{"compound": "cubic BN (boron nitride)", "space_group": "F-43m", "method": "DFT (r2SCAN)", "hole conductivity effective mass (directional harmonic mean) [m_e]": 0.502}
{"compound": "tetragonal CS2 (carbon disulphide)", "space_group": "P4_2/mnm", "system": "at p = 0.5 GPa", "method": "MGGAC", "remark": "doubtful", "hole conductivity effective mass (directional harmonic mean) [m_e]": 1.028}
{"compound": "Ge7S2SeTe4", "space_group": "R3m", "system": "+1.6% biaxial strain in the (0001) plane", "method": "DFT (r2SCAN)", "hole conductivity effective mass (directional harmonic mean) [m_e]": 0.375, "elastic strain energy [meV/atom]": 3.597, "direction-averaged in-plane stress σip (positive for tension) [GPa]": 1.460}
{"compound": "Ba2HfSe4", "space_group": "P21/m", "system": "+1.12% shear strain between [100] and [010]", "method": "DFT (PBEsol)", "hole conductivity effective mass (directional harmonic mean) [m_e]": 1.150, "elastic strain energy [meV/atom]": 0.035, "shear stress [GPa]": 0.032}